Computed values

Crystal & Symmetry & Method & Highest piezoelectric coupling k² for thickness-longitudinal vibration [%] & Maximum longitudinal piezoelectric stress coefficient [C/m2] & Largest transverse piezoelectric stress coefficient e$_{31}$,f of a film clamped in plane [C/m2] & max. harvester FoM e$_{31}$,f²/ε [GPa] & Piezoelectric d coefficient for hydrostatic loading [pC/N] & Highest piezoelectric coupling k² for thickness-shear vibration [%] \\
\hline
Na$_2$InAlS$_4$ & I-4, tetragonal & r2SCAN+rVV10 & 7.7 & 0.57 & 1.30 & 19.3 & 0.0 & 37.4 \\